We ran transition-state theory on optB88-vdW//r²SCAN+rVV10 on Hf(NO3)4 adsorbed on methylated amorphous SiO$_2$ with 2.8 Si-CH$_3$/nm² and 1.4 OH/nm² (model of SiOCH) (1.45 nm² cell) (remark: not checked against measurements; one patch of a glass that a learned potential made; the slab may have a lower form) and found that its Arrhenius E$_{des}$ for intact molecular desorption at 250 °C is 1.06 eV, its decadic logarithm of the molecular desorption rate constant in s⁻¹ at 150 °C is 6.7, its decadic logarithm of the molecular desorption rate constant in s⁻¹ at 250 °C is 9.2, its decadic logarithm of the molecular desorption rate constant in s⁻¹ at 350 °C is 10.8 and its decadic logarithm of the molecular desorption rate constant in s⁻¹ at 450 °C is 11.9. We ran transition-state theory on r²SCAN+rVV10 on butylphosphonic acid adsorbed on pristine Ru(0001) (1.01 nm² cell) and found that its Arrhenius E$_{des}$ for intact molecular desorption at 250 °C is 1.76 eV, its lg(A/s⁻¹) for desorption of the undissociated molecule, T = 250 °C is 18.9, its decadic logarithm of the molecular desorption rate constant in s⁻¹ at 150 °C is -2.1, its decadic logarithm of the molecular desorption rate constant in s⁻¹ at 250 °C is 2.0, its decadic logarithm of the molecular desorption rate constant in s⁻¹ at 350 °C is 4.7 and its decadic logarithm of the molecular desorption rate constant in s⁻¹ at 450 °C is 6.6. We ran transition-state theory on optB88-vdW//r²SCAN+rVV10 on (cyclopentadienyl)tris(dimethylamido)hafnium adsorbed on a full inhibitor layer of benzaldehyde (bound by benzaldehyde → C7H5O* + ½ H2; 2.0 per nm²) on pristine W(110) (1.48 nm² cell) (remark: not checked against measurements; with estimated vibrations) and found that its Arrhenius E$_{des}$ for intact molecular desorption at 250 °C is 0.90 eV, its decadic logarithm of the molecular desorption rate constant in s⁻¹ at 150 °C is 8.3, its decadic logarithm of the molecular desorption rate constant in s⁻¹ at 250 °C is 10.4 and its decadic logarithm of the molecular desorption rate constant in s⁻¹ at 350 °C is 11.8.